First-principles data

Co2Al2Ge in P-3m1, (02-21) surface, no spin / r2SCAN / surface energy σ 1.86 J m⁻²
chalcostibite copper antimony disulphide in Pnma, (015)-oriented surface / r2SCAN+rVV10 / surface energy σ 0.45 J m⁻²